PBE predicts that ScGa₂AlO₆ (R3) (in the ScIn₂AlO₆ lattice) has an elastic stiffness coefficient c33 of 177.1 GPa, an elastic stiffness coefficient c44 of 56.60 GPa, a ν_VRH of 0.313, a polycrystalline longitudinal sound velocity of 6.420 km/s, a transverse elastic wave velocity in the polycrystal of 3.350 km/s and a Debye temperature from elastic constants of 491.8 K. PBEsol gives CsCuO₂ (Cmcm) ((001) biaxial strain, ε = -0.75%) (remark: without LO-TO splitting) an ω_max(Γ) of 658 1/cm. PBE predicts that W₂MoSi₆ (C222) (at 2.5 GPa) has a calculated energy band gap of 0.0 eV. SevenNet-l3i5 (machine-learned potential) gives HfZr₂NbO₈ (P4̄m2) a V/N of 12 Å³ per atom.